Calculated properties

CsCl-type cesium iodide (Pm-3m), -1.2% (110) biaxial strain | GW (G0W0 from LDA) | calculated band gap 5.49 eV [lab value: unstrained CsI (B2 (CsCl-type), Pm-3m): band gap 6.3 eV]
Ti3HfCN3 (R3m), +3% biaxial strain in the (0001) plane | r2SCAN | calculated band gap 0.00 eV
tetragonal ZnNi, under uniaxial strain of +3% in the [100] direction | r2SCAN | calculated band gap 0.00 eV
Cs2CaF4 (I4/mmm) | PBEsol | calculated band gap 6.23 eV